First-principles data

Co₅Ni (P3̄m1) by r2SCAN → V/N 10.9 Å^3/atom